1. α-cristobalite SiO2 (101) with silanol number α_OH = 4.9 nm⁻² (single silanols), C atom (in C2H7HfO3Zn; bonded to 2 H, C and Zn) of the adsorbed product of the step Hf-O-H* + ZnEt2 → Hf-O-ZnEt* + C2H6 (earlier: HfCl4 binds at O-H and loses Cl as HCl, then H2O replaces the grafted group's Cl with OH, releasing HCl (three times)), surface coverage 0.61 nm⁻²: PBEsol ΔSCF on r²SCAN+rVV10 geometries (remark: its lab check passed, but had no case like this; the product may have lower forms) C 1s XPS peak position on a binding-energy scale zeroed at the adsorbate-free surface's vacuum level and calibrated with one measured line 289.67 eV
2. adsorbate-free Ru(0001), C atom (bonded to O and Ru, and to 3 Ru of the surface; one of 3 alike) of intact adsorbed tricarbonyl(1,3-cyclohexadiene)ruthenium, surface coverage 0.99 nm⁻²: PBEsol ΔSCF on r²SCAN+rVV10 geometries (remark: its lab check passed, but had no case like this; at best metastable, as a reacted form is lower) C 1s core-level binding energy (CLBE, Fermi-level reference, aligned to one measured peak) 285.58 eV